Calculated properties

At the r²SCAN level, Ta3WB4 (Pm) shows a calculated band gap of 0.00 eV.
At the HSE level, rhombohedral In4HgAs4S (R3m, rhombohedral) shows a calculated band gap of 0.33 eV.
At the HSE12s level, Ti3N2O (C2/m) shows a calculated band gap of 0.00 eV.
At the r2SCAN0 level, monoclinic C6Cl3F3 (C2/c, monoclinic) shows a calculated band gap of 5.71 eV.
At the MS0 level, V6C3B (R3) (on the lattice of V6C3N) shows a calculated band gap of 0.00 eV.
According to GGA-PBEsol, triclinic PbZnCu4 (P-1, triclinic) has a calculated band gap of 0.00 eV.
At the HSE level, LuVNO (P4/mmm) (+4.5% biaxial strain in the (001) plane, other dimensions held) shows a calculated band gap of 2.20 eV.
According to PBE0@PBE, monoclinic Bi2AgS3Cl (P21/m, monoclinic) (+1% (001) biaxial strain) has a calculated band gap of 1.88 eV.
According to sX-LDA, monoclinic TaRbCl6 (C2/m, monoclinic) has a calculated band gap of 3.11 eV.
At the MS-B86bl level, trigonal Zr6Ge2N (P-31m, trigonal) (-2% (11-20) biaxial strain) shows a calculated band gap of 0.00 eV.
According to DD-r2SCANH, C6F8O4 (P-1) (at 3 GPa) has a calculated band gap of 6.85 eV.
According to DD-r2SCANH, Mg8TiSi3O16 (Pm) has a calculated band gap of 8.34 eV.